Q: What does B3LYP-D4/C-PCM give for the first transition state in the aqueous cleavage of the Si-O bond of SiH-O at a corner of the cage Si4O6, whose other corners bear H (a cluster model of hydrogen silsesquioxane) by HF (3 further explicit waters, etchant at 1 mol/L, associative path; at this point: Si-F forms and H transfer)?
A: The Si–O distance to the leaving group is 1.676 angstrom, the unsigned wavenumber of the imaginary mode is 179 1/cm, the incipient Si–F bond length is 2.340 angstrom and the angle θ between the incipient bond and the bond to the leaving group (LG) is 83 °.

Q: What does B3LYP-D4/C-PCM give for the intermediate in the aqueous cleavage of the Si-O bond of Si(CH3)3-OSi(OH)3 (a cluster model of a silylated oxide or low-k film) by acetic acid (3 further explicit waters, etchant at 1 mol/L, associative path; at this point: adduct)?
A: The Si–O distance to the leaving group is 1.933 angstrom.

Task: estimate the B3LYP-D4/C-PCM result for the second transition state in the aqueous cleavage of the Si-O bond of Si(OH)2-O in the ring Si(OH)2O(SiH2O)3 (a cluster model of SiO2) by HF with H3O⁺ (3 further explicit waters, etchant at 1 mol/L, its parts already together, associative path; at this point: Si-O breaks and 2 H transfers).
Answer: Si–O distance to the leaving group 1.881 angstrom and unsigned wavenumber of the imaginary mode 380 1/cm

Q: What does B3LYP-D4/C-PCM give for the third transition state in the aqueous cleavage of the Si-O bond of Si(OSi(OH)3)2F-OSi(OH)3 (a cluster model of SiO2) by HF (3 further explicit waters, etchant at 1 mol/L, associative path; at this point: Si-O breaks)?
A: The Si–O distance to the leaving group is 2.170 angstrom and the unsigned wavenumber of the imaginary mode is 84 1/cm.

Task: estimate the B3LYP-D4/C-PCM result for transition state 1 of the Si(OSiH₃)₃-OH + HF₂⁻ reaction in water (Si–O scission, cluster model of SiO₂) (3 further explicit waters, etchant at 1 mol/L, associative path; at this point: Si-F forms and 2 H transfers).
Answer: Si–O distance to the leaving group 1.648 angstrom, unsigned wavenumber of the imaginary mode 122 1/cm, incipient Si–F bond length 2.273 angstrom and angle θ between the incipient bond and the bond to the leaving group (LG) 83 °

Q: What does B3LYP-D4/C-PCM give for the second transition state in the aqueous cleavage of the Si-O bond of Si(OH)2F-OSiH3 (a cluster model of SiO2) by acetic acid (3 further explicit waters, etchant at 1 mol/L, associative path; at this point: H transfer)?
A: The Si–O distance to the leaving group is 1.819 angstrom and the unsigned wavenumber of the imaginary mode is 403 1/cm.

Task: estimate the ωB97X-D3(BJ) result for gaseous SiOI2⁺ (doublet, cation of: diiodooxosilicon).
Answer: Si–O distance 1.612 angstrom, center-to-ligand Si-I separation 2.300 angstrom, θ_I-Si-I 131 ° and θ(I–Si–O) 114 °

Task: estimate the B3LYP-D4/C-PCM result for the transition state in the aqueous cleavage of the Si-O bond of Si(CH3)3-OSiH3 (a cluster model of a low-k organosilicate) by acid hydrolysis with H3O⁺ (3 further explicit waters, etchant at 1 mol/L, direct path with no adduct; at this point: Si-O forms, Si-O breaks and 2 H transfers).
Answer: Si–O distance to the leaving group 1.863 angstrom, unsigned wavenumber of the imaginary mode 67 1/cm, incipient Si–O bond length 2.515 angstrom and angle θ between the incipient bond and the bond to the leaving group (LG) 176 °

Q: What does B3LYP-D4/C-PCM give for the third intermediate in the aqueous cleavage of the Si-O bond of Si(OH)F2-OSiH3 (a cluster model of SiO2) by HF2⁻ (6 further explicit waters, etchant at 1 mol/L, associative path; at this point: adduct)?
A: The Si–O distance to the leaving group is 1.916 angstrom.

Q: What does B3LYP-D4/C-PCM give for the first intermediate along the pathway for aqueous Si–O cleavage by HF in SiO₂ modeled as the Si(OSiH₃)(OH)₂-OSiH₃ cluster (6 further explicit waters, etchant at 1 mol/L, associative path; at this point: adduct)?
A: The Si–O distance to the leaving group is 1.778 angstrom, the internuclear separation R(Si–F) of the new bond is 1.725 angstrom and the angle between the newly formed bond and the leaving-group bond is 178 °.

Task: estimate the B3LYP-D4/C-PCM result for the first intermediate in Si–O bond rupture by aqueous H₂F₃⁻ attack on a SiF₃–OSiH₃ cluster representing SiO₂ (3 further explicit waters, etchant at 1 mol/L, associative path; at this point: adduct).
Answer: Si–O distance to the leaving group 1.643 angstrom

Q: What does B3LYP-D4/C-PCM give for the first transition state in the aqueous cleavage of the Si-O bond of Si(OH)2-O in the ring Si(OH)2O(Si(OH)2O) (a cluster model of strained SiO2) by water (helped by H3PO4) (3 further explicit waters, etchant at 1 mol/L, associative path; at this point: Si-O forms)?
A: The Si–O distance to the leaving group is 1.693 angstrom, the unsigned wavenumber of the imaginary mode is 63 1/cm, the incipient Si–O bond length is 2.959 angstrom and the angle θ between the incipient bond and the bond to the leaving group (LG) is 81 °.

Q: What does B3LYP-D4/C-PCM give for the first intermediate in the aqueous cleavage of the Si-O bond of Si(OH)3-OH by two HF (3 further explicit waters, etchant at 1 mol/L, its parts already together, associative path; at this point: adduct)?
A: The Si–O distance to the leaving group is 1.685 angstrom, the internuclear separation R(Si–F) of the new bond is 1.738 angstrom and the angle between the newly formed bond and the leaving-group bond is 90 °.

Task: estimate the ωB97X-D3(BJ) result for gaseous SiOF (name: fluorooxosilicon).
Answer: Si–O distance 1.520 angstrom, Si–F distance 1.592 angstrom and θ(F–Si–O) 127 °

Task: estimate the B3LYP-D4/C-PCM result for the second transition state in the aqueous cleavage of the Si-O bond of Si(OH)2-O in the ring Si(OH)2O(SiH2O)3 (a cluster model of SiO2) by OH⁻ (3 further explicit waters, etchant at 1 mol/L, associative path; at this point: Si-O breaks).
Answer: Si–O distance to the leaving group 2.293 angstrom and unsigned wavenumber of the imaginary mode 197 1/cm

Q: What does B3LYP-D4/C-PCM give for the second transition state in the aqueous cleavage of the Si-O bond of Si(OH)2-O in the ring Si(OH)2O(SiH2O)2 (a cluster model of strained SiO2) by H3PO4 (3 further explicit waters, etchant at 1 mol/L, associative path; at this point: H transfer)?
A: The Si–O distance to the leaving group is 1.727 angstrom and the unsigned wavenumber of the imaginary mode is 465 1/cm.